{"formula": "Pd/Si-terminated Fe2P-type Pd2Si(0001) under a thin melt-quenched Al2O3 layer", "case": "layer of 52 atoms per nm², mean of 2 samples, cut with its top layer 1.75 Å above the next (Pd/Si) layer, termination variant 1, 145 Å² surface cell", "xc": "r²SCAN", "remark": "a learned potential made the layer", "avg. Pd-Al bond length, deposit–substrate [Å]": 2.63, "avg. Pd-O bond length, deposit–substrate [Å]": 2.31, "avg. Si-Al bond length, deposit–substrate [Å]": 2.73, "avg. Si-O bond length, deposit–substrate [Å]": 1.70}